Simulation summary

Compound; Space group; Functional; Remark; Bulk over shear modulus; Longitudinal sound speed [km/s]; Transverse sound speed [km/s]; Mean sound speed [km/s]; Debye temperature [K]; Minimum lattice thermal conductivity [W/(m K)]; observed
Cr2CAs; R-3m; r2SCAN meta-GGA; metallic, and in good metals electrons carry most of the heat; 1.85; 6.62; 3.71; 4.13; 536; 1.5; -
LiSr2TcN4; P21/m, monoclinic; r2SCAN meta-GGA; -; 1.83; 5.47; 3.08; 3.42; 416; 1.1; -
Sr4BiNTe; Cmcm; r2SCAN+rVV10; -; 1.54; 3.84; 2.26; 2.51; 236; 0.47; -
Mg2ZnGa5; Pbam, orthorhombic; r2SCAN meta-GGA; metallic, and in good metals electrons carry most of the heat; 3.22; 3.93; 1.84; 2.07; 239; 0.63; -
Y3Zn2; P4/mmm, tetragonal; r2SCAN meta-GGA; metallic, and in good metals electrons carry most of the heat; 1.72; 4.31; 2.47; 2.74; 279; 0.60; -
Ba2SeS6; P-1, triclinic; r2SCAN+rVV10; -; 2.45; 3.52; 1.81; 2.03; 200; 0.44; -
kappa-phase Zr9Mo4Co; -; r2SCAN meta-GGA; metallic, and in good metals electrons carry most of the heat; 3.58; 4.98; 2.25; 2.54; 278; 0.71; -
In5S5Br; Pmn21; r2SCAN meta-GGA; -; 1.94; 3.55; 1.96; 2.19; 223; 0.49; -
NdBO3; Pnma, orthorhombic; r2SCAN meta-GGA; -; 2.12; 5.92; 3.18; 3.56; 466; 1.3; -
CaMg(PO4)F; C2/c; r2SCAN meta-GGA; -; 2.22; 7.10; 3.77; 4.21; 558; 1.6; -
CeRu4B4; I41/acd, tetragonal; r2SCAN meta-GGA; metallic, and in good metals electrons carry most of the heat; 1.92; 6.90; 3.83; 4.26; 559; 1.6; -
C6H18N2O6S2Zn; C2/c, monoclinic; r2SCAN+rVV10; -; 2.51; 4.24; 2.16; 2.43; 343; 1.1; -
Ca3MoN4; Pmn21; r2SCAN meta-GGA; -; 2.89; 6.10; 2.97; 3.34; 391; 1.0; -
Sr2Au5Al5; Amm2, orthorhombic; r2SCAN meta-GGA; metallic, and in good metals electrons carry most of the heat; 2.20; 3.92; 2.08; 2.33; 253; 0.60; -
MgAgAu2Zn; P21/m, monoclinic; r2SCAN meta-GGA; metallic, and in good metals electrons carry most of the heat; 4.80; 3.35; 1.35; 1.53; 178; 0.51; -
SrMg4Pd2; P42/mnm, tetragonal; r2SCAN meta-GGA; metallic, and in good metals electrons carry most of the heat; 2.39; 4.43; 2.30; 2.57; 273; 0.64; -
Sr3Pt3Zn; Cmcm, orthorhombic; r2SCAN meta-GGA; metallic, and in good metals electrons carry most of the heat; 2.32; 3.42; 1.79; 2.00; 205; 0.46; -
Sc2Pt3AuSi4; P-4m2; r2SCAN meta-GGA; metallic, and in good metals electrons carry most of the heat; 5.05; 4.59; 1.82; 2.06; 240; 0.70; -
LaYAl6; P-6m2, hexagonal; r2SCAN meta-GGA; metallic, and in good metals electrons carry most of the heat; 1.57; 5.75; 3.37; 3.74; 403; 0.91; -
SrMg3Si2; C2/m, monoclinic; r2SCAN meta-GGA; metallic, and in good metals electrons carry most of the heat; 1.46; 6.09; 3.65; 4.04; 424; 0.93; -
BaYFeO4; Pnma, orthorhombic; r2SCAN+U; -; 1.96; 6.28; 3.46; 3.86; 479; 1.3; -
Ba3MgIr2O9; P63/mmc; r2SCAN meta-GGA; -; 2.07; 5.04; 2.73; 3.05; 380; 1.0; -
TaPt2Cu2; C2/m; r2SCAN meta-GGA; metallic, and in good metals electrons carry most of the heat; 2.88; 4.55; 2.22; 2.49; 306; 0.85; -
YFe4P12; Im-3, cubic; r2SCAN meta-GGA; metallic, and in good metals electrons carry most of the heat; 1.31; 8.29; 5.10; 5.63; 700; 1.8; -
YSc2MgPt2; P-3m1; r2SCAN meta-GGA; metallic, and in good metals electrons carry most of the heat; 2.78; 4.01; 1.98; 2.22; 242; 0.59; -
YCoFeO5; P21/c, monoclinic; r2SCAN+U; -; 2.18; 7.43; 3.96; 4.43; 595; 1.7; -
PtAs2; Pa-3, cubic; r2SCAN meta-GGA; -; 1.54; 5.20; 3.07; 3.40; 385; 0.91; Debye temperature = 325 K (approximate)
TaCoNiPt; Pmmm, orthorhombic; r2SCAN meta-GGA; metallic, and in good metals electrons carry most of the heat; 1.95; 5.11; 2.82; 3.14; 396; 1.1; -
ZnMoF5; P21/c, monoclinic; r2SCAN+U; -; 0.96; 3.15; 2.08; 2.27; 283; 0.71; -
GaPSe4; I-4, tetragonal; r2SCAN+rVV10; -; 1.56; 3.28; 1.93; 2.14; 216; 0.46; -
BaF3; Pmmn; r2SCAN meta-GGA; -; 3.40; 4.11; 1.89; 2.13; 248; 0.67; -
Tl4CrI6; Cccm, orthorhombic; r2SCAN+U+rVV10; -; 1.77; 2.16; 1.22; 1.36; 122; 0.23; -